According to MN15-L, monoclinic ordered In0.5Ga0.25Al0.25As0.75P0.25 [Cm, No. 8] has a computed band gap of 1.31 eV.
At the v2-sregTM level, rhombohedral ordered In0.8Ga0.2As0.2Sb0.8 [R3m, No. 160] (at 4.5 gigapascals) shows a density of states within about 0.2 eV of the Fermi level of 0.029 states/eV per atom.